DFT results

DFT (r2SCAN) run on N on O's site in amorphous InGaZnO4, at an O site originally bonded to Ga at 1.83 Å, Zn at 1.93 Å, Zn at 1.96 Å (remark: a learned potential made the glass; not checked against measurements, and a related check on crystals missed; a single hole may be bound too weakly; one site in one model; includes a lasting rearrangement of the glass) finished: effective two-electron correlation energy (U_eff) = 0.92 eV